Calculated properties

compound & symmetry & case & lab value & method & remark & surface energy [J/m²] \\
\hline
CoAl & R-3m & (10-10) surface, 3.9 Å film & - & GGA-PBE & doubtful: it includes the strain energy of another functional's geometry & 1.90 \\
rhombohedral BaZrPI & R3m & (11-20) facet, 8.1 Å thick layer & - & GGA-PBE & doubtful: it includes the strain energy of another functional's geometry & 0.40 \\
rhombohedral CoPd & R-3m & (10-10) facet, 4.6 Å thick layer & - & MEAM (force field) & - & 1.97 \\
4H-Ag & P63/mmc & (0001) surface, 11.7 Å film & Ag (Fm-3m): mean surface energy = 1.14 J/m² & EAM (force field) & - & 0.62 \\
orthorhombic PtNiSi$_2$ & Pmc2$_1$ & (010) facet, 17.6 Å thick layer & - & r²SCAN+rVV10+SOC & doubtful: it includes the strain energy of another functional's geometry & 2.52 \\
rhombohedral ordered Ta$_{0.5}$Nb$_{0.5}$C & R-3m & (11-20) facet, 6.3 Å thick layer & - & DFT-LDA & - & 3.74 \\
trigonal ordered Mg$_{0.5}$Zn$_{0.5}$Se & P3m1 & (11-20) facet, 6.1 Å thick layer & - & PBE+D4 & doubtful: it includes the strain energy of another functional's geometry & 0.53 \\
theta-tantalum nitride & - & (11-20) facet, 10.2 Å thick layer & - & GGA-PBE & doubtful: it includes the strain energy of another functional's geometry & 3.28 \\
monoclinic ordered NiGe$_{0.5}$Si$_{0.5}$ & P2$_1$/m & (010) facet, 6.7 Å thick layer & - & GGA-PBEsol & - & 1.89 \\
galena (PbS) & Fm-3m & (001) surface, 18.0 Å film & - & GGA-PBEsol & - & 0.27 \\
rutile SnO2 & P42/mnm & (001) surface, 8.1 Å film & - & r²SCAN+rVV10 & doubtful: it includes the strain energy of another functional's geometry & 2.51 \\
orthorhombic manganese phosphide & Pnma & (100) facet, 5.2 Å thick layer & - & GGA-PBE & doubtful: it includes the strain energy of another functional's geometry & 2.59 \\
InGaZnO4 & R3m & (11-20) surface, 8.4 Å film & - & GGA-PBE & - & 0.96 \\
cuprite cuprous oxide & - & (111) facet, 7.3 Å thick layer & - & GGA-PBEsol & - & 0.94 \\
orthorhombic hafnium silicate & Cmmm & (010) facet, 6.5 Å thick layer & - & DFT-LDA & doubtful: it includes the strain energy of another functional's geometry & 1.33 \\
cubic aluminum nitride & F-43m & (110) facet, 13.9 Å thick layer & - & PET-OMat-S (machine-learned potential) & - & 2.28 \\
cubic chromium & Im-3m & (001) facet, 12.7 Å thick layer & Cr (bcc, Im-3m): mean surface energy = 2.2 J/m² & MACE-MPA-0 (machine-learned potential) & - & 3.45 \\
tetragonal CoAgAl & I4mm & (100) facet, 5.8 Å thick layer & - & GGA-PBE & - & 1.63 \\
rhombohedral antimony & - & (11-20) facet, 17.5 Å thick layer & - & DFT-LDA & doubtful: it includes the strain energy of another functional's geometry & 0.62 \\
zinc blende indium antimonide & - & (110) facet, 4.7 Å thick layer & - & TPSS & doubtful: it includes the strain energy of another functional's geometry & 0.29 \\
InNbO4 & P2/c & (001) surface, 7.8 Å film & - & MACE-MPA-0 (machine-learned potential) & - & 1.11 \\
rhombohedral ordered Hf$_{0.5}$Zr$_{0.5}$C & R-3m & (10-10) facet, 3.8 Å thick layer & - & MACE-MPA-0 (machine-learned potential) & - & 2.85 \\
tetragonal La$_4$BiSb & I4mm & (100) facet, 9.4 Å thick layer & - & GGA-PBE & - & 0.77 \\
trigonal Mg$_3$Zn$_2$CdO$_6$ & P31m & (10-10) facet, 10.0 Å thick layer & - & GGA-PBEsol & - & 1.19 \\